First-principles data

Calculations on one HCl molecule in a-GeSe2 (one amorphous cell, at the diffusion path's bottleneck, nearest atom 1.69 Å from its center in the gas-free matrix, minimum penetrant–matrix distance H–Se 2.20 Å) with PBE0-D3(BJ) on r2SCAN+rVV10 geometries (remark: not checked against measurements; a learned potential made the glass; the gas only turns or shifts at the saddle; the barrier is only a lower bound for its path; a lower path may be missing; the top is approximate, as no saddle converged) yield an activation energy for permeation, from the gas phase to the top of the easiest path through the glass of 0.65 eV.
With r2SCAN on r2SCAN+rVV10 geometries, we obtain for one CO2 molecule in a-As2Se3 (at one cell's bottleneck, in a ring of 9 As and 8 Se atoms, centred 2.72 Å from the nearest atom of the undisturbed glass, closest contact O to As 2.80 Å) (remark: not checked against measurements; a learned potential made the glass; a lower path may be missing) an activation energy for permeation, from the gas phase to the top of the easiest path through the glass of 1.13 eV and an activation energy for diffusion, from the most stable site to the top of the easiest path through the glass of 1.26 eV.